Computed values

According to ωB97X-D3(BJ), gaseous Ca(OH) (name: hydroxocalcium) has a Ca-O distance of 1.983 Å. At the PBE0-D3(BJ) level, gaseous Ca(OAc)2 shows a Ca-O distance (centre to ligand) of 2.265 Å, an intrinsic atomic orbital charge on the central Ca of 1.81 e and a Bader charge on the central Ca of 1.66 e.